DFT results

| Formula | Space group | Functional | Result |
|---|---|---|---|
| KNbOBr4 | C2 | r²SCAN+rVV10 | shortest Nb–O distance 1.76 Å; shortest Nb–Br distance 2.55 Å; shortest K–Br distance 3.30 Å |
| ordered Cd0.2Zn0.8O | I-4m2 | r2SCAN | shortest Zn–O distance 1.97 Å; shortest Cd–O distance 2.18 Å |
| Ca2ZnN2 | I4/mmm | r2SCAN | shortest Zn–N distance 1.82 Å; shortest Ca–N distance 2.39 Å |
| PuS | R-3m | r2SCAN | shortest Pu–S distance 2.81 Å |